## Ba3Zr2Se7(101) slab (I4/mmm), top layer a half layer of Ba, then Se, from the bulk band edges
r2SCAN+rVV10 results
ionization energy: 4.34 eV

## Y3AsO6(110) slab (Cmc2_1), top layer O, then As, from the bulk band edges
HSE06 hybrid DFT results
ionization energy: 5.10 eV

## Ba3LaInO6(11-20) slab (R-3c), top layer 2 Ba, then 2 O, from the bulk band edges
HSE06 hybrid DFT results
ionization energy: 4.44 eV

## C12H22CaO14 (C2), (201) surface, ending in H (out of HO) over O, HO (out of H3O), H2C2, 2 H (out of H3O), HC2, O (out of HO) and O, from the bulk band edges
r2SCAN+rVV10 results
ionization energy: 7.64 eV

## monoclinic BaBiO3(111) slab (C2/m), top layer O, then O and O, from the bulk band edges
r2SCAN meta-GGA results
ionization energy: 4.75 eV

## diaboleite (Pb2Cu(OH)4Cl2), (102) surface plane, top layer 2 H, then Cl, from the bulk band edges
HSE06 hybrid DFT results
ionization energy: 6.79 eV

## huntite-type SmFe3(BO3)4(01-12) slab, top layer a half layer of O, then FeB, a half layer of O and O, from the bulk band edges
r2SCAN+U results
remark: 4f levels left out
ionization energy: 6.79 eV

## Pb9O4Br10(110) slab (P4/n), top layer a half layer of Br, then Br and Pb, from the bulk band edges
r2SCAN+rVV10 results
ionization energy: 6.60 eV